Computed values

At the PET-OMat-S (machine-learned potential) level, Zr2Zn2Ag3CuSe8 in C2, no. 5 shows a compression modulus of 49 GPa. At the HSEsol level, a (010)-oriented Ca2N2I surface in C2/c, no. 15 (8.1 Å thick film) shows a calculated energy gap of 1.5 eV.